First-principles data

[PBEsol] Cd₅Zn₂Te₇ in R3m: energy of formation = -0.4 eV/atom